bare amorphous Al2O3, surface Al atom (bonded to 3 O, and to C and Zn of the adsorbate; level with the adsorbate-free surface's top heavy atom) beside intact adsorbed ZnEt2, coverage 0.90 per nm² / r2SCAN ΔSCF on r2SCAN+rVV10 geometries (remark: its lab check passed, but had no case like this; one small patch, and a learned potential made the glass; at best metastable, as a reacted form is lower; a bond of the surface opens) / core-level Al 2p3/2 binding-energy shift (relative to the substrate's own line) -1.25 eV / initial-state part of the Al 2p3/2 shift (relative to the substrate's own line) -1.36 eV / final-state (screening) part of the Al 2p3/2 shift (relative to the substrate's own line) 0.11 eV